At the HSE06 level, a Ge vacancy near the interface of HfO2/SiO2 on Si0.75Ge0.25(001) strained to Si (4.5 Å into the Si0.75Ge0.25 from interface 4, the lower (001) face of Si0.75Ge0.25 against SiO2, at a site bonded to 1 Ge + 3 Si) (remark: one site in one model; a nearby site is lower; a lower state of another sort isn't counted; not converged with the cell's size; this method missed its lab check) shows a vertical charge transition level above the Si0.75Ge0.25 VBM (charge 0 → -1) of 0.61 eV, an E_relax after vertical transition (0 → -1) of 0.19 eV, a vertical charge transition level above the Si0.75Ge0.25 VBM (charge -1 → 0) of 0.23 eV, an E_relax after vertical transition (-1 → 0) of 0.19 eV and a ΔQ (0/-1) of 2.6 amu^½ Å. According to HSE06, Ti on Si's site near the interface of pseudomorphic Si0.75Ge0.25 on Si(001) (2.0 Å into the Si from interface 1, at a site bonded to 4 Si) (remark: one site in one model) has a vertical charge transition level above the Si0.75Ge0.25 VBM (charge -1 → 0) of 0.62 eV, an E_relax after vertical transition (-1 → 0) of 0.03 eV and a ΔQ (0/-1) of 0.6 amu^½ Å.